Computed values

Eu2Fe(BO3)2 (space group C2/m) / r²SCAN+U / VB effective density of states at 300 K 8.3e+20 cm^-3 / energy separation to the next valence band of the same spin 0.00 eV
YIn(BO3)2 (space group No. 148) / r²SCAN / stiffness matrix element C15 -12.3 GPa
GeSi2O6 (space group C2/c) / r²SCAN + SOC / valence-band spin splitting Δv 0.00 meV / linear spin-splitting coefficient for holes 0.00 eV Å / conduction-band spin splitting Δc 0.00 meV / spin-splitting parameter α of the conduction band 0.00 eV Å
Rb2Bi2S3F2 (space group No. 12) / r²SCAN+rVV10 / electron effective mass 0.34 m_0
PbRhPuO6 (space group No. 163) / r²SCAN / net magnetization 0.0 μB/atom
indium monosulfide (InS) (space group No. 12) / r²SCAN+rVV10 / electron effective mass 0.32 m_0; vs experiment: InS (orthorhombic, Pnnm): electron mass 0.4 m_e
La2Pd5Si (space group No. 107) / r²SCAN / −ε1/ε2 at 633 nm 0.23 / αs (opaque sample) 44 % / visible transmittance T_vis at a film thickness of 10 nm 33 % / spectral width of the indefinite-permittivity range 0.00 eV / average interband dielectric loss factor ε″ over the 800–2500 nm band 47
Y3Rh2Au (space group No. 123) / r²SCAN / total DOS at the Fermi energy calculated with SOC 0.55 per eV per atom
Lu2MnO2Se2 (space group P-4m2) / r²SCAN / mean net atomic charge of Lu from Bader analysis 2.13 e / mean net atomic charge of Mn from Bader analysis 1.08 e / mean net atomic charge of O from Bader analysis -1.40 e / mean net atomic charge of Se from Bader analysis -1.27 e
Sc2HfInC (space group P4/mmm) / r²SCAN / average Bader volume of Sc 11.5 Å^3 / average Bader volume of Hf 17.1 Å^3 / average Bader volume of In 35.6 Å^3 / average Bader volume of C 16.5 Å^3
CuMgRhO4 (space group No. 74) / r²SCAN / stiffness matrix element C44 78.4 GPa / stiffness matrix element C55 77.0 GPa / stiffness matrix element C66 38.0 GPa
LaMgMnSi2 (space group No. 119) / r²SCAN / interband ε2 at 0.5 eV 37 / interband ε2 at 0.75 eV 29 / interband ε2 at 1 eV 26 / interband ε2 at 1.25 eV 19 / interband ε2 at 1.5 eV 18 / interband ε2 at 2 eV 18
CsTiP2O7 (space group No. 14) / r²SCAN+U / mean net atomic charge of Cs from Bader analysis 0.91 e / mean net atomic charge of Ti from Bader analysis 2.18 e / mean net atomic charge of P from Bader analysis 3.88 e / mean net atomic charge of O from Bader analysis -1.55 e
In2Sn (space group C2/m) / r²SCAN / EFG Vzz (Sn) -5.37 ×10²¹ V/m² / EFG asymmetry parameter η at the Sn site 0.51
arsenic trioxide (As2O3) (space group No. 5) / r²SCAN + SOC / r2SCAN band gap with spin-orbit coupling 3.72 eV; vs experiment: As2O3 (phase not stated): band gap 4.0 eV
ScIr2Ga7 (space group No. 139) / r²SCAN (remark: metallic, and in good metals electrons carry most of the heat) / ratio of bulk to shear moduli (K/G) 2.50 / speed of longitudinal sound waves 4.37 km s⁻¹ / S-wave velocity VS 2.23 km s⁻¹ / vm 2.50 km s⁻¹ / Debye temperature 289 K / minimum phonon thermal conductivity 0.74 W m-1 K-1
K2MgPu2Se6 (space group No. 12) / HSE06 / calculated electronic band gap 1.3 eV
ordered YMg0.5Zn1.5 (space group No. 164) / r²SCAN / dip position in the reflection spectrum 690 nm / reflectivity at the dip 51 %
ScZrMnCo3 (space group R3m) / r²SCAN / incompressibility 132 GPa
KTl2CdCl5 (space group No. 71) / r²SCAN + SOC / valence-band spin splitting Δv 0.00 meV / linear spin-splitting coefficient for holes 0.00 eV Å / conduction-band spin splitting Δc 0.00 meV / spin-splitting parameter α of the conduction band 0.00 eV Å
Mg3Zn2In2 (space group No. 12) / r²SCAN / worst-axis resistivity scaling figure of merit ρ0 × λ 13.3 ×10⁻¹⁶ Ω m²
Sr2MnHfS5 (space group No. 36) / r²SCAN / mh* along c 3.8 m_0 / hole effective mass along the b axis 5.2 m_0 / m*h,a 12 m_0
ordered BaZn2Ge0.5Si1.5 (space group No. 115) / r²SCAN / V/N 21 A^3/atom
KTmSe2 (space group R-3m) / HSE06 (remark: 4f levels left out) / calculated direct band gap 3.75 eV